Simulation summary

At the optB88-vdW//r²SCAN+rVV10 level, the reaction [C4H12NSi]* + Mo(NtBu)2(NMe2)2 → NMe2* + [C4H12NSi]Mo(NtBu)2(NMe2)* (Mo(NtBu)2(NMe2)2 = bis(tert-butylimido)bis(dimethylamido)molybdenum) at a full inhibitor layer of bis(dimethylamino)dimethylsilane (bound by SiMe2(NMe2)2 → SiC4H12N* + C2H6N*; 1.3 per nm²) on bare W(110) (1.48 nm² cell) (remark: not checked against measurements) shows a reaction energy with the products still adsorbed, referenced to the separated reactants of 0.20 eV.
According to r2SCAN, a Ga monovacancy neighboring an O monovacancy in monoclinic IGZO (P2/m) (ordered cation arrangement, most stable geometry at each charge q) (remark: not checked against measurements) has a relaxation volume at charge -1, Fermi level at the top of the valence band of 2.3 Å3, a defect relaxation volume in charge state -1 at E$_F$ = E$_{CBM}$ of -0.9 Å3, a strain derivative of the defect formation energy, dE_f/dε, for biaxial tension in the (001) plane, q = -1, E$_F$ at the VBM of -167 meV/% and a slope of defect formation energy vs. tensile strain, uniaxial stress along [100], charge -1, Fermi level at the valence band edge of -39 meV/%.
At the harmonic transition-state theory on RPBE//rev-vdW-DF2 level, the surface reaction RuH$_2$(PF$_3$)$_2$_ads → RuH$_2$(PF$_3$)_ads + PF$_3$_ads over Ru(0001) (remark: a ligand is bound by another atom than usual; an earlier saddle may be higher) shows a base-10 logarithm of the forward reaction rate constant in s⁻¹ at 200 °C of 9.0, a base-10 logarithm of the forward reaction rate constant in s⁻¹ at 300 °C of 9.7 and a base-10 logarithm of the forward reaction rate constant in s⁻¹ at 400 °C of 10.2.
At the HISS level, interstitial Pt in α-quartz SiO2 (P3221) (net spin 1 μB at charge +1 and 0 μB at charge 0) (remark: such values missed their lab check) shows an E(q = +1, R$_{eq}$ of q = 0) − E(q = +1, R$_{eq}$ of q = +1) of 1.94 eV, a mean number of phonons emitted (Huang–Rhys factor) on relaxing in charge state +1 from the charge 0 geometry of 97, an effective mode energy in charge state +1, one-dimensional +1/0 configuration coordinate of 17 meV, an E(q = 0, R$_{eq}$ of q = +1) − E(q = 0, R$_{eq}$ of q = 0) of 1.54 eV, a mean number of phonons emitted (Huang–Rhys factor) on relaxing in charge state 0 from the charge +1 geometry of 72 and an effective mode energy in charge state 0, one-dimensional +1/0 configuration coordinate of 17 meV.
According to RPBE ΔSCF on r²SCAN+rVV10 geometries, a Cl atom (bonded to Hf) of intact adsorbed HfCl4 on pristine Cu(111) (surface coverage 1.14 nm⁻²) (remark: not checked against measurements) has a Cl 2p3/2 binding energy plus the adsorbate-free surface's work function minus the 2p3/2 binding energy of Cl bonded to Hf in gaseous HfCl$_4$ of -2.90 eV.
At the r²SCAN+rVV10 level, the reaction N-H* + SiH4 → N-SiH3* + H2 on a-Si$_2$N$_2$O (NH$_2$: 1.7 nm⁻², OH: 3.4 nm⁻², NH: 3.4 nm⁻²) (A = 1.18 nm² per cell) (remark: its edge-sharing tetrahedra may be unusually reactive; one patch of a glass that a learned potential made; the slab has a lower form) shows a d_Si-N (new bond, product state) of 1.73 Å.
At the r²SCAN on r²SCAN+rVV10 geometries level, a surface Hf atom (bonded to 6 O, and to O of the adsorbate; 1.1 Å below the adsorbate-free surface's top heavy atom) beside intact adsorbed acetylacetone (enol) on bare (001) surface of monoclinic HfO$_2$ (surface coverage 0.95 nm⁻²) (remark: the surface is metastable, as it has a lower form; at best metastable, as a reacted form is lower; a bond of the surface opens) shows a Bader atomic charge q(Hf) in the electronic ground state of 2.63 e and a Hf Bader charge (core-hole state, incl. hole charge) of 2.77 e.
At the ωB97M-V//ωB97X-D3(BJ) level, gaseous W(CO)5(N2) (name: pentacarbonyl(dinitrogen)tungsten) shows a cation relaxation energy (E$_{relaxed}$ − E$_{neutral}$ geometry) of -0.21 eV and an E$_{anion}$(relaxed, weakly bound fragments) − E$_{anion}$(neutral geometry) of -0.70 eV.